First-principles data

1. the reaction Ni(CH2CHCH2)2(g) + 12 H2O2(g) → Ni(s) + 6 CO2(g) + 5 H2(g) + 12 H2O(g): rev-vdW-DF2 (remark: this method missed its lab check, putting depositions too far uphill) electronic reaction energy -36.70 eV, reaction free energy with each gas at 1 bar (200 °C) -43.66 eV, reaction free energy with each gas at 1 bar (300 °C) -44.90 eV, reaction free energy with each gas at 1 bar (400 °C) -46.11 eV
2. reaction Sc(Me-amd)Cp2(g) + 1/2 Si2Cl6(g) → ScSi(s) + 2 CpH(g) + 2 C2H2(g) + N2(g) + 3 HCl(g), Me-amd: N,N'-dimethylacetamidinate: r2SCAN+rVV10//rev-vdW-DF2 (remark: this method missed its lab check, putting depositions too far uphill) electronic reaction energy 11.54 eV, reaction free energy with each gas at 1 bar (200 °C) 6.30 eV, reaction free energy with each gas at 1 bar (300 °C) 5.35 eV, reaction free energy with each gas at 1 bar (400 °C) 4.41 eV
3. reaction 5 Ti(N(CH<sub>3</sub>)<sub>2</sub>)4(g) + 9 SiH<sub>2</sub>Cl<sub>2</sub>(g) → Ti<sub>5</sub>Si<sub>3</sub>(s) + 6 SiHCl<sub>3</sub>(g) + 20 CH<sub>3</sub>NCH<sub>2</sub>(g) + 16 H<sub>2</sub>(g): rev-vdW-DF2 (remark: this method missed its lab check, putting depositions too far uphill) electronic reaction energy 26.09 eV, reaction free energy with each gas at 1 bar (200 °C) 4.57 eV, reaction free energy with each gas at 1 bar (300 °C) 0.84 eV, reaction free energy with each gas at 1 bar (400 °C) -2.94 eV
4. reaction TiCpCl3(g) + 7 SiH2I2(g) → TiSi2(s) + 7/2 SiI4(g) + 3/2 SiCl2(g) + 5/2 C2H2(g) + 7 H2(g): rev-vdW-DF2 (remark: this method missed its lab check, putting depositions too far uphill) electronic reaction energy 7.76 eV, reaction free energy with each gas at 1 bar (200 °C) 3.71 eV, reaction free energy with each gas at 1 bar (300 °C) 2.98 eV, reaction free energy with each gas at 1 bar (400 °C) 2.23 eV
5. reaction Ni(EtCp)2(g) + 1/3 Si3H8(g) → NiSi(s) + 2 cyclo[C(CHCH3)CHCHCHCH](g) + 7/3 H2(g): r2SCAN+rVV10//rev-vdW-DF2 (remark: this method missed its lab check, putting depositions too far uphill) electronic reaction energy 0.85 eV, reaction free energy with each gas at 1 bar (200 °C) -1.32 eV, reaction free energy with each gas at 1 bar (300 °C) -1.70 eV, reaction free energy with each gas at 1 bar (400 °C) -2.08 eV
6. the reaction 2 Ni(PF3)4(g) + 3 Al(C2H5)3(g) → Ni2Al3(s) + 8 PF3(g) + 9 C2H4(g) + 9/2 H2(g): RPBE//rev-vdW-DF2 (remark: this method missed its lab check, putting depositions too far uphill) electronic reaction energy 6.87 eV, reaction free energy with each gas at 1 bar (200 °C) -5.80 eV, reaction free energy with each gas at 1 bar (300 °C) -8.07 eV, reaction free energy with each gas at 1 bar (400 °C) -10.31 eV
7. reaction CoCp(CO)2(g) + 5 O2(g) → Co(s) + 5 CO2(g) + 2 CO(g) + 5/2 H2(g): RPBE//rev-vdW-DF2 (remark: this method missed its lab check, putting depositions too far uphill) electronic reaction energy -18.53 eV, reaction free energy with each gas at 1 bar (200 °C) -20.91 eV, reaction free energy with each gas at 1 bar (300 °C) -21.33 eV, reaction free energy with each gas at 1 bar (400 °C) -21.75 eV
8. tungsten film growth reaction WF<sub>6</sub>(g) + 3 CH<sub>3</sub>CH(CH<sub>3</sub>)OH(g) → W(s) + 3 CH<sub>3</sub>C(CH<sub>3</sub>)O(g) + 6 HF(g): r2SCAN+rVV10//rev-vdW-DF2 (remark: this method missed its lab check, putting depositions too far uphill) electronic reaction energy 5.50 eV, reaction free energy with each gas at 1 bar (200 °C) 1.46 eV, reaction free energy with each gas at 1 bar (300 °C) 0.70 eV, reaction free energy with each gas at 1 bar (400 °C) -0.06 eV
9. reaction of Rh(CH<sub>2</sub>CHCH<sub>2</sub>)(CO)<sub>2</sub>(g) with 3 O<sub>2</sub>(g) to give Rh(s), 3 CO<sub>2</sub>(g), 2 CO(g) and 5/2 H<sub>2</sub>(g): RPBE//rev-vdW-DF2 (remark: this method missed its lab check, putting depositions too far uphill) electronic reaction energy -10.39 eV, reaction free energy with each gas at 1 bar (200 °C) -12.73 eV, reaction free energy with each gas at 1 bar (300 °C) -13.13 eV, reaction free energy with each gas at 1 bar (400 °C) -13.53 eV
10. reaction MoBr4(g) + NH3(g) → MoN(s) + 2 Br2(g) + 3/2 H2(g): optB88-vdW//rev-vdW-DF2 (remark: this method missed its lab check, putting depositions too far uphill) electronic reaction energy 2.43 eV, reaction free energy with each gas at 1 bar (200 °C) 1.53 eV, reaction free energy with each gas at 1 bar (300 °C) 1.41 eV, reaction free energy with each gas at 1 bar (400 °C) 1.29 eV
11. reaction Co(Me-amd)2(g) + Si2H6(g) → CoSi2(s) + 2 CH3CHNCH3(g) + 2 HCN(g) + 4 H2(g), Me-amd: N,N'-dimethylacetamidinate: rev-vdW-DF2 (remark: this method missed its lab check, putting depositions too far uphill) electronic reaction energy 0.79 eV, reaction free energy with each gas at 1 bar (200 °C) -3.38 eV, reaction free energy with each gas at 1 bar (300 °C) -4.13 eV, reaction free energy with each gas at 1 bar (400 °C) -4.87 eV
12. MoCl<sub>5</sub>(g) + 9/2 SiH<sub>4</sub>(g) → MoSi<sub>2</sub>(s) + 5/2 SiCl<sub>2</sub>(g) + 9 H<sub>2</sub>(g): rev-vdW-DF2 (remark: this method missed its lab check, putting depositions too far uphill) electronic reaction energy -1.64 eV, reaction free energy with each gas at 1 bar (200 °C) -5.33 eV, reaction free energy with each gas at 1 bar (300 °C) -6.02 eV, reaction free energy with each gas at 1 bar (400 °C) -6.72 eV